DFT results

With r²SCAN, we obtain for tetragonal ZrScCN (P4/mmm, no. 123) an average volume per atom of 12.3 Å³/atom.
Calculations on B1 ThSb with r2SCAN, from the optical spectrum yield a ħω_p (Drude) of 4.84 eV.
With r²SCAN, we obtain for orthorhombic lead beryllium fluoride (PbBeF4) (Pnma, no. 62) a formation energy from the elements of -3.07 eV atom⁻¹.
Calculations on rhombohedral thallium calcium fluoride (Tl4CaF6) (R-3c, no. 167) with r²SCAN yield a high-frequency dielectric constant of 3.42, a min. optical phonon freq. of -11 1/cm and a maximum vibrational wavenumber of 384 1/cm.
With HSE06 with spin-orbit coupling, we obtain for Ga2Te5(NH2)2 (P1) a uniaxial spin fraction at the CB edge (HSE06) of 87 %, a CBM spin splitting (HSE06) of 43 meV, an Eg (HSE06+SOC) of 1.65 eV, a VBM spin splitting (HSE06) of 163 meV, a HSE06 conduction-band-edge Rashba constant of 0.53 eV Å and a HSE06-calculated overall uniaxial share of spin polarisation at the conduction band edge of 85 %.
With r²SCAN, we obtain for tetragonal copper beryllium aluminum boride (CuBe2AlB2) (P-4m2, no. 115) a density ρ of 3.69 g/cc, a formation energy ΔEcp relative to the most competing phases of 236 meV atom⁻¹, an atomisation energy per atom of 4.49 eV atom⁻¹ and a density of states at the Fermi energy of 0.25 per eV per atom.
Calculations on tetragonal BiLa2O4Br (P4mm, no. 99) with r²SCAN yield a formation energy from the elements of -2.84 eV atom⁻¹.
Calculations on orthorhombic magnesium tin nitride (MgSnN2) (Pna21, no. 33) with r²SCAN yield a density ρ of 5.10 g/cc, a formation energy ΔEcp relative to the most competing phases of -111 meV atom⁻¹ and an atomisation energy per atom of 4.14 eV atom⁻¹.
Calculations on tetragonal thorium iridium germanide (ThIr2Ge2) (P4/nmm, no. 129) with linear response in PBEsol, with spin-orbit coupling yield an electron-phonon coupling strength (SOC included) of 0.55.
Calculations on K4MgI6 (Im-3m) with r2SCAN+rVV10 yield a maximum n⁷p²/(ρv) for Brillouin scattering of 299.3 10⁻⁹ m² s/kg, a pressure coefficient of the mean refractive index of 50.16 10⁻³ per GPa, a maximum stress-optic coefficient of 6.66 per TPa and a maximum M2 (longitudinal acoustic mode) of 31.5 10⁻¹⁵ s³/kg.
Calculations on orthorhombic intermetallic AgZnAl (Pnma, no. 62) with r²SCAN yield a formation energy from the elements of -0.01 eV atom⁻¹.
Calculations on rhombohedral sodium indium sulfide (NaInS2) (R-3m, no. 166) with r2SCAN+rVV10 yield a calculated Eg of 2.29 eV. In experiments on it, the band gap is 2.3 eV.
With r2SCAN+rVV10, we obtain for NaI (P63/mmc) a calculated minimum direct band gap of 4.10 eV. When NaI (Fm-3m) is measured, the band gap is 5.8 eV.
With r2SCAN+D4 with spin-orbit coupling, we obtain for SbBr3 (Pnma) (element: Sb) a Vzz(Sb) of -21.36 10²¹ V/m², a ηQ(Sb) of 0.18, a ¹²¹Sb QCC of 280.5 MHz and a highest ¹²¹Sb NQR frequency of 83.6 MHz.
Calculations on monoclinic La3ONS2 (C2/m, no. 12) with r²SCAN (remark: without LO-TO splitting) yield an ω_max(Γ) of 533 1/cm.
Calculations on tetragonal lithium palladium hydride (LiPd2H2) (I4/mmm, no. 139) (non-spin-polarized) with r²SCAN yield a formation energy from the elements of -0.18 eV atom⁻¹.